HfSSe in P3m1, neutral S interstitial, 45-atom cell, from the pure elements | PET-MAD-S 1.6+D3(BJ) (machine-learned potential) | formation energy 1.01 eV
Ag2TcBr6 in R-3, sheet, 1 layer | optB88-vdW | E_form -0.57 eV per atom
MgRuRhSi in #216, germanium-for-silicon substitution (Ge_Si), 1 in 8 | PBEsol | substitutional energy 0.72 eV
ordered Hf0.5Ti0.5S2 in #12, isolated sheet, 1 layer | PET-MAD-S 1.6+D3(BJ) (machine-learned potential) | E_form -1.65 eV per atom